Computed values

MoSi2-type Au2Al [I4/mmm], (110) surface, 4.7 Å film | DFT (LDA) | specific surface energy: 0.98 J/m²
MoPt2-type VPt2 [Immm], (100) surface, 9.6 Å film | DFT-PBE | specific surface energy: 2.24 J/m²
K₂Sb₂HfS₆ (101̄0) surface [P3̄, #147], d_slab = 17.6 Å | MACE-MPA-0 (machine-learned potential) | specific surface energy: 0.32 J/m²
Bi₄GaIn₃ (001) surface [I4̄2m, #121], d_slab = 9.8 Å | DFT-PBEsol | specific surface energy: 0.26 J/m²
NiB [Cmcm], (100) surface, 8.7 Å film | DFT-PBEsol | specific surface energy: 2.71 J/m²
GaP [R-3m], (0001) surface, 6.4 Å film | DFT (LDA) (remark: doubtful: it includes the strain energy of another functional's geometry) | specific surface energy: 1.19 J/m² [lab value: GaP (F-43m): surface energy 0.94 J/m² ((110) face, fracture energy, fracture experiments)]
RbCsCl₂ (101̄0) surface [P3̄m1, #164], d_slab = 8.0 Å | PET-OMAD-S (machine-learned potential) | specific surface energy: 0.15 J/m²
TiZrSi₂ (100) surface [Pmn2₁, #31], d_slab = 3.7 Å | AM05 (remark: doubtful: it includes the strain energy of another functional's geometry) | specific surface energy: 2.19 J/m²
Mo₂Ta (100) surface [Fmmm, #69], d_slab = 7.9 Å | r2SCAN+SOC (remark: doubtful: it includes the strain energy of another functional's geometry) | specific surface energy: 3.56 J/m²
α-PbF₂ (010) surface, d_slab = 5.8 Å | DFT-r2SCAN (remark: doubtful: it includes the strain energy of another functional's geometry) | specific surface energy: 0.42 J/m²
MgHgSeTe [R3m], (11-20) surface, 4.4 Å film | DFT-r2SCAN (remark: doubtful: it includes the strain energy of another functional's geometry) | specific surface energy: 0.23 J/m²
wurtzite CdS [P63mc], (11-20) surface, 8.3 Å film | DFT-r2SCAN (remark: doubtful: it includes the strain energy of another functional's geometry) | specific surface energy: 0.42 J/m²
NbTiO₄ (100) surface [Cmmm, #65], d_slab = 13.2 Å | DFT-r2SCAN | specific surface energy: 0.78 J/m²
Zn₃CdMgSe₅ (112̄0) surface [R3m, #160], d_slab = 6.1 Å | DFT-PBEsol | specific surface energy: 0.40 J/m²
In3Al2P2As3 [R3m], (11-20) surface, 6.2 Å film | DFT-r2SCAN | specific surface energy: 0.76 J/m²
GaBa₃N₃ (0001) surface [P6₃/m, #176], d_slab = 14.2 Å | DFT-PBEsol | specific surface energy: 0.42 J/m²
SiO₂ (100) surface [Pna2₁, #33], d_slab = 10.2 Å | MACE-MPA-0 (machine-learned potential) | specific surface energy: 1.81 J/m² [lab value: SiO2 (amorphous): mean surface energy 0.26 J/m² (siloxane (Si-O-Si) surface)]
CoIrGeSi (100) surface [P2₁, #4], d_slab = 4.6 Å | r2SCAN+rVV10 (remark: doubtful: it includes the strain energy of another functional's geometry) | specific surface energy: 1.60 J/m²
Sn₂Ag₂Sr (100) surface [I4/mmm, #139], d_slab = 6.9 Å | SevenNet-0 (machine-learned potential) | specific surface energy: 0.52 J/m²
V₂CO (112̄0) surface [R3̄m, #166], d_slab = 5.8 Å | SevenNet-l3i5 (machine-learned potential) | specific surface energy: 2.20 J/m²
Nb [Im-3m], (111) surface, 9.4 Å film | optB88-vdW (remark: doubtful: it includes the strain energy of another functional's geometry) | specific surface energy: 2.58 J/m² [lab value: Nb (Im-3m): mean surface energy 2.1 J/m² (high temperature, near melting point)]
chalcopyrite MgGeP₂ (110) surface, d_slab = 6.2 Å | CHGNet 0.3.0 (machine-learned potential) | specific surface energy: 0.54 J/m²
demicheleite-(I) (BiSI) [Pnma, #62], (010) surface plane, d_slab = 8.3 Å | DFT (LDA) (remark: doubtful: it includes the strain energy of another functional's geometry) | specific surface energy: 0.41 J/m²
PdCo (101̄0) surface [R3̄m, #166], d_slab = 4.6 Å | DFT-PBEsol | specific surface energy: 2.03 J/m²